DFT results

RbCdYBr6 (space group P312)
functional: PET-OMAD-S (machine-learned potential)
min. optical phonon freq. at Γ (imag. as negative): 25.74 cm-1

ZrIn$_2$Al (space group I-4m2)
functional: r2SCAN
min. optical phonon freq. at Γ (imag. as negative): 76.05 cm-1

NiAs-type barium oxide, +2% biaxial strain in the (10-10) plane
functional: rigid-ion Morse (force field)
min. optical phonon freq. at Γ (imag. as negative): 79.42 cm-1

Ni$_2$CuIn (space group I4/mmm)
functional: HSE06
min. optical phonon freq. at Γ (imag. as negative): 147.5 cm-1

niobium arsenide (space group I4$_1$md), -2% biaxial strain in the (110) plane
functional: LDA
min. optical phonon freq. at Γ (imag. as negative): 154.6 cm-1

Au$_3$Al (space group P4/mmm)
functional: PET-MAD-S 1.6 (machine-learned potential)
min. optical phonon freq. at Γ (imag. as negative): 12.78 cm-1

Rb$_2$LuScS$_4$ (space group P-3m1)
functional: PBEsol
min. optical phonon freq. at Γ (imag. as negative): 47.07 cm-1
relative permittivity ε$_r$ (electronic contribution, averaged over directions): 5.523
direction-averaged n(0): 2.350
birefringence (n$_e$ − n$_o$): -0.296

W$_2$Mo$_4$RuRh (space group Pmmm)
functional: PBEsol
min. optical phonon freq. at Γ (imag. as negative): 81.62 cm-1

PdPt5Ag2 (space group Immm), -0.8% uniaxial strain along [001]
functional: EAM (force field)
min. optical phonon freq. at Γ (imag. as negative): 68.81 cm-1

NbVFe (space group Imma), -1.2% biaxial strain in the (010) plane
functional: HSE06
min. optical phonon freq. at Γ (imag. as negative): 92.41 cm-1

VNb2 (space group I4/mmm), on the lattice of VMo2
functional: BEEF-vdW
min. optical phonon freq. at Γ (imag. as negative): 193.5 cm-1

Ti$_3$Mo$_2$Rh (space group P4/mmm)
functional: HSE06
min. optical phonon freq. at Γ (imag. as negative): 71.28 cm-1